NiPdPt2Si4 in #6; DFT (LDA); electronic DOS in a window of about ±0.2 eV centered on the Fermi energy 0.276 states/eV per atom
PbMoF6 in R-3; vdW-DF-C09; electronic DOS in a window of about ±0.2 eV centered on the Fermi energy 0.925 states/eV per atom; spin polarization near EF 100 %; maximum site-projected spin moment 1.548 μ_B
NbMn2Te6 in C2/m, -0.8% biaxial strain in the (010) plane; hybrid DFT (HSE06); electronic DOS in a window of about ±0.2 eV centered on the Fermi energy 0.451 states/eV per atom; spin polarization near EF 30.64 %; maximum site-projected spin moment 3.927 μ_B
AsPdPt2Te in #11, lattice fixed to that of PdNi2AsTe; AM05; electronic DOS in a window of about ±0.2 eV centered on the Fermi energy 0.562 states/eV per atom
NbS4Se2Sn2 in #12; DFT (LDA); electronic DOS in a window of about ±0.2 eV centered on the Fermi energy 0.275 states/eV per atom
GaNbO2 in #166; r²SCAN+rVV10; electronic DOS in a window of about ±0.2 eV centered on the Fermi energy 0.357 states/eV per atom; average band velocity magnitude at EF 5.610 10⁵ m/s
CaLa2Ag6 in P6/mmm, -2.4% uniaxial strain along [11-20]; r²SCAN+SOC; electronic DOS in a window of about ±0.2 eV centered on the Fermi energy 0.683 states/eV per atom
C15 Ni2Pu in #227; PBEsol+SOC (remark: doubtful: the run may have ended in a false, metastable or unconverged electronic or spin state); electronic DOS in a window of about ±0.2 eV centered on the Fermi energy 3.105 states/eV per atom; maximum site-projected spin moment 0.017 μ_B
Bi2Rb2Sc2Se in #139; hybrid DFT (HSE06); electronic DOS in a window of about ±0.2 eV centered on the Fermi energy 0.121 states/eV per atom
AlCoFeGaHf2Ni2 in #25; MVS; electronic DOS in a window of about ±0.2 eV centered on the Fermi energy 0.492 states/eV per atom; spin polarization near EF 15.49 %; maximum site-projected spin moment 1.455 μ_B
F6PdRb in #166; DFT (PBEsol); electronic DOS in a window of about ±0.2 eV centered on the Fermi energy 1.356 states/eV per atom
Sb3Se4 in R-3m; rev-vdW-DF2; electronic DOS in a window of about ±0.2 eV centered on the Fermi energy 0.452 states/eV per atom
Al4Rh2Ru in #160, +1% biaxial strain parallel to (0001); hybrid DFT (HSE06) (remark: doubtful: the average over energy may be far from the value at the Fermi level itself, and can even change the other way); electronic DOS in a window of about ±0.2 eV centered on the Fermi energy 0.525 states/eV per atom
NiRu3 in #25; DFT (r2SCAN); electronic DOS in a window of about ±0.2 eV centered on the Fermi energy 0.982 states/eV per atom; average band velocity magnitude at EF 3.643 10⁵ m/s
Cl6CuIr in #12; r²SCAN+D3(BJ); electronic DOS in a window of about ±0.2 eV centered on the Fermi energy 1.051 states/eV per atom
Ge5NbSiTi2 in #5, at 4 GPa; MS-PBEl; electronic DOS in a window of about ±0.2 eV centered on the Fermi energy 0.314 states/eV per atom
NbSe6Sn2 in #12, at 0.5 GPa; optB88-vdW; electronic DOS in a window of about ±0.2 eV centered on the Fermi energy 0.253 states/eV per atom
HfSe6WZr in #149; optB88-vdW; electronic DOS in a window of about ±0.2 eV centered on the Fermi energy 0.637 states/eV per atom
Ni2RuSi5Ti in #156; MS2; electronic DOS in a window of about ±0.2 eV centered on the Fermi energy 0.290 states/eV per atom
BCCo2In2Rh4 in #139; DFT (r2SCAN); electronic DOS in a window of about ±0.2 eV centered on the Fermi energy 0.476 states/eV per atom; spin polarization near EF -17.83 %; maximum site-projected spin moment 1.349 μ_B
CaCrRh2 in #123, at 12 GPa; DFT (r2SCAN); electronic DOS in a window of about ±0.2 eV centered on the Fermi energy 0.600 states/eV per atom; average band velocity magnitude at EF 4.344 10⁵ m/s; spin polarization near EF 27.20 %; maximum site-projected spin moment 2.482 μ_B
NaS2Ti in #164, at 10 GPa; DFT (LDA); electronic DOS in a window of about ±0.2 eV centered on the Fermi energy 0.508 states/eV per atom; average band velocity magnitude at EF 3.674 10⁵ m/s
3R-NbS2 in #160; r²SCAN+D3(BJ) (remark: doubtful: the average over energy may be far from the value at the Fermi level itself, and can even change the other way); electronic DOS in a window of about ±0.2 eV centered on the Fermi energy 0.920 states/eV per atom
Al2Co4InMn in #47; r²SCAN+rVV10 (remark: doubtful); electronic DOS in a window of about ±0.2 eV centered on the Fermi energy 0.362 states/eV per atom; spin polarization near EF 50.14 %; maximum site-projected spin moment 3.317 μ_B